- polar Pca2₁ Hf0.5Zr0.5O2 containing Al on 6.25% of cation sites together with compensating O-site vacancies on 1.56% of O sites, one Hf15Zr15Al2O63 quasi-random supercell as a single-domain (111) film, equibiaxial strain of -1%, Voigt axes set with 1 on the long axis and 3 on the polarization vector counted from the fluorite structure: DFT (LDA) (remark: not checked against measurements) e33 piezoelectric coefficient -1.87 C/m², e31 piezoelectric coefficient -1.07 C/m², e32 piezoelectric coefficient -1.74 C/m², e15 piezoelectric coefficient -0.13 C/m², e24 piezoelectric coefficient 0.88 C/m²
- wurtzite AlN with Li on 4.17% of the cation sites and Ti on 8.33% of the cation sites, stress-free, one quasi-random Al42Ti4Li2N48 cell, single domain: DFT (LDA) (remark: not checked against measurements) e33 piezoelectric coefficient 1.82 C/m², e31 piezoelectric coefficient -0.64 C/m², e15 piezoelectric coefficient -0.31 C/m², piezoelectric stress constant e31,f of a clamped thin film -1.35 C/m²
- wurtzite GaN co-doped with Zn (4.17% of cation sites) and Si (4.17% of cation sites), σ = 0, monodomain, single SQS configuration, Ga44Zn2Si2N48: r2SCAN+rVV10 (remark: not checked against measurements) e33 piezoelectric coefficient 0.79 C/m², e31 piezoelectric coefficient -0.44 C/m², e15 piezoelectric coefficient -0.31 C/m², piezoelectric stress constant e31,f of a clamped thin film -0.64 C/m²
- anion-substituted WZ Al0.67Sc0.33N ([P] = 8.33% of anions), σ = 0, monodomain, single SQS configuration, Al32Sc16P4N44: DFT-PBEsol (remark: not checked against measurements) e33 piezoelectric coefficient 1.98 C/m², e31 piezoelectric coefficient -0.63 C/m², e15 piezoelectric coefficient -0.24 C/m², piezoelectric stress constant e31,f of a clamped thin film -1.65 C/m²